Calculated properties

Within DFT (r2SCAN), Ta3Zr2NbN3 in Cm is found to have a mean distance from Nb to its 3 nearest neighbours of 2.207 Å and a mean distance from Zr to its 3 nearest neighbours of 2.247 Å.
Ta4NbMo3C6 in Pm was studied in DFT-PBEsol, where its mean distance from Nb to its 3 nearest neighbours equals 2.199 Å and its mean distance from Mo to its 3 nearest neighbours equals 2.103 Å.
Ta₄NbWCN₅ in Pm, #6 was studied in DFT-PBE, where its mean distance from Nb to its 3 nearest neighbours equals 2.189 Å and its mean distance from W to its 3 nearest neighbours equals 2.020 Å.